Simulation summary

AlCu3 [No. 59], free-standing 0.64 nm diameter [001] nanowire, with a the shorter of a and b, 12 atoms per period, composition Al3Cu9, 300 K, current flowing along the wire by RPBE on rescaled r²SCAN geometries (remark: not checked against measurements; partly reconstructed from the ideal cut) -> ballistic conductance Gb 3.99 G₀, ballistic Landauer conductance per cross-sectional area G/A 0.915 ×10¹⁵ S/m², per-area ballistic conductance ratio (G/A)/(G/A)_bulk 0.978, σ/σ_bulk (same constant τ) 0.688
bare Cu(100) surface, O atom (in OH; bonded to H, and to 4 Cu of the surface; one of 2 alike) of reacted H2O2 (split into 2 × OH (on Cu)), surface coverage 0.99 nm⁻² by RPBE ΔSCF on r²SCAN+rVV10 geometries (remark: not checked against measurements; other products may be lower) -> vacuum-referenced O 1s binding-energy shift ΔEb (adsorbate-free work function φ added) from O attached to H and O in gaseous H2O2 -5.09 eV
thermal ALD of Ni on Ni(111) from Ni(iPr-dad)2, then O2, then CH3OH, doses: 10 Pa for 2 s then 100 Pa for 10 s then 100 Pa for 10 s, with 5 s purges, iPr-dad: 1,4-diisopropyl-1,4-diazabutadiene by a mean-field microkinetic model on r²SCAN+rVV10//rev-vdW-DF2 (worse than guessing on published processes) (remark: this model missed its lab check; the model has no sink for the precursor's carbon, so any that stays limits growth; saturation is unsure, as dense layers rebuild the surface; no growth of Ni, with solid NiO favoured; that may be false, as this functional puts deposition too far uphill) -> net growth per cycle (GPC) of Ni at 100 °C 0.00 atoms/nm²
Ir [No. 225], cleavage through a sheet of Pt on Ir sites in the (111) plane, Γ_Pt = 3.91 nm⁻² (1 per 4 primitive 2D cells), cell charge q = 0, cleaved between atomic planes spaced by 2.22 Å by r²SCAN+rVV10 on r²SCAN geometries (remark: the same calculation in r2SCAN missed its lab check) -> segregation energy per Pt atom from the bulk to the relaxed fracture surface (negative for an embrittler) -0.60 eV, relative change in relaxed cleavage energy compared with the pristine crystal -6.3 %
substitutional nitrogen (N_O) near the interface in an amorphous SiO2-on-InGaZnO4 stack, both layers amorphous, interface 1, depth 5.5 Å into a-SiO2, 2 silicon neighbors by HSE06 hybrid DFT (remark: one site in one model; includes a wider rearrangement of the stack; not converged with the cell's size; an unsure charge correction; this method missed its lab check) -> thermodynamic charge-state transition energy (+5/+3) measured from the valence band top of amorphous InGaZnO4 0.32 eV, depth of the (+5/+3) defect level below the conduction band edge of amorphous InGaZnO4 2.31 eV, thermodynamic charge-state transition energy (+5/+3) measured from the valence band top of amorphous SiO2 1.06 eV, depth of the (+5/+3) defect level below the conduction band edge of amorphous SiO2 6.41 eV, thermodynamic charge-state transition energy (+3/+2) measured from the valence band top of amorphous InGaZnO4 1.09 eV, depth of the (+3/+2) defect level below the conduction band edge of amorphous InGaZnO4 1.53 eV
ZnGaInO4 [No. 10], v_{In}-H_{i}, ordered-cation cell, In site, coordination number 6 (O), d_avg = 2.19 Å, M = 2 μB (q = +2), M = 1 μB (q = +1) by HISS (remark: the same atoms are lower as another defect; this method missed its lab check) -> E(1+/2+) - E_VBM 1.22 eV, E_CBM - E(1+/2+) 2.82 eV
initial complex of SiH2F2 with AlH3 on the gas-phase ligand-exchange pathway to SiH3F + AlH2F, multiplicity = 1 by r²SCAN-D4//ωB97X-D3(BJ) (remark: not checked against measurements) -> enthalpy minus the summed enthalpies of the isolated reactants, all at 298 K -42.0 kJ mol⁻¹
O interstitial defect near the Al2O3–Al0.25Ga0.75N(0001) interface, 5.4 Å into the Al0.25Ga0.75N from interface 2, the N face, (000-1), of Al0.25Ga0.75N against Al2O3, bonded to 2 Al + 2 Ga at charge +2, bonded to 2 Al + 1 N at charge 0, Fermi level at the VBM of Al0.25Ga0.75N, against O2 molecules by HISS (remark: one site in one model; includes a wider rearrangement of the stack; the defect moves or rebonds away from this site; not checked against measurements) -> formation energy of the +2 charge state -2.76 eV, formation energy of the +1 charge state -0.89 eV
SiO2(101) (α-cristobalite, 4.9 single silanols/nm²), reaction O-SiH2(SiH3)* + H2O → O-SiH2(OH)* + SiH4 (co-reactant's ligand exchange; following O-H* + Si3H8 → O-SiH2(SiH3)* + SiH4; the grafted Si is bonded to one O of the surface), computational cell spanning 1.63 nm^2 by transition-state theory on r²SCAN+rVV10 (remark: this method missed its lab check on barriers) -> common logarithm of the rate coefficient in s⁻¹ for reaction from the adsorbed state at T = 300 °C -1.1, common logarithm of the rate coefficient in s⁻¹ for reaction from the adsorbed state at T = 400 °C 0.7
amorphous SnO2 network, reaction Sn-O + H2O → Sn-OH + H-O of one molecule with one Sn-O bond, IS, molecule beside a single 1.93 Å bond chosen for low ETS, 5 O around the attacked Sn and 2 Sn around the leaving O, whose other bond lies at 128° to this one by r²SCAN+rVV10 (remark: a learned potential made the glass) -> q_Bader(attacked Sn) 2.59 e, leaving O Bader charge -1.28 e, q_Bader(O of the molecule) -1.34 e, AIM charge on the hydrogen atom being transferred 0.65 e
Ni at the Σ3 (112)[1-10] symmetric tilt grain boundary in fcc Rh, substituting for Rh, 1.41 solute atoms per nm² by r2SCAN meta-GGA (remark: the functionals differ on the solute's moment) -> magnetic moment of the Ni solute 0.65 μB
gaseous VCl3(NEt2), name: trichloro(diethylamido)vanadium by binary-encounter-Bethe (BEB) theory on Hartree-Fock orbitals with an ωB97M-V threshold (remark: not checked against measurements; its ionization threshold is unsure) -> k_ion (Maxwellian electrons, kBT = 2 eV) 3.8e-16 m³/s, k_ion (Maxwellian electrons, kBT = 3 eV) 3.6e-15 m³/s, k_ion (Maxwellian electrons, kBT = 5 eV) 2.6e-14 m³/s, k_ion (Maxwellian electrons, kBT = 10 eV) 1.5e-13 m³/s
gaseous CaMe, name: methylcalcium by binary-encounter-Bethe (BEB) theory on Hartree-Fock orbitals with an ωB97M-V threshold (remark: this method missed its lab check) -> total electron ionization (EI) cross-section maximum 8.99 Å²
Al3Ru2 [No. 139], free-standing 1.26 nm thick (101) film, 21-layer slab, Al-terminated on both sides, outermost Al–Al interlayer spacing 0.58 Å before relaxation by r2SCAN meta-GGA -> geometry-optimised interlayer separation (layers 1 and 2 from the top) 0.327 Å, geometry-optimised interlayer separation (layers 2 and 3 from the top) 0.571 Å, geometry-optimised interlayer separation (layers 3 and 4 from the top) 0.528 Å
a-InGaO (In:Ga = 3:1), O atom (bonded to 4 In; 2.98 Å from the defect) at interstitial H (charge +1; as a hydroxyl; nearest metals Ga at 2.4 Å, In at 2.6 Å, In at 2.7 Å, In at 2.8 Å and In at 3.1 Å) by r2SCAN meta-GGA (remark: not checked against measurements; a learned potential made the glass; without the cell's charged background, about 0.2 eV higher per unit of positive charge; with the core hole its sign may differ) -> initial-state O 1s core-level binding energy shift relative to the O average in the defect-free film 0.34 eV, O 1s binding energy shift in the initial-state approximation, relative to the same atom without the defect -0.02 eV
reaction (Cp)* → cyclo[CCHCHCHCH]* + H* on Si/Ti-terminated C54-TiSi2(131) (axes a < b < c) by optB88-vdW//rev-vdW-DF2 (remark: the same calculation in rev-vdW-DF2 missed its lab check) -> intrinsic activation energy of the surface step, from the adsorbed reactant 1.53 eV